Computed values

r2SCAN+rVV10 gives the ligand transfer F* + HCOOH → HCOO* + HF, which hands HCOO to a top Si atom (originally bonded to 3 O and 1 F) on F-covered amorphous SiO₂ (4.1 F atoms/nm²) (cell area 1.45 nm²) (remark: one patch of a glass that a learned potential made; the surface is metastable, as it has a lower form) a bond length of the newly formed O–Si bond in the product state of 1.66 Å.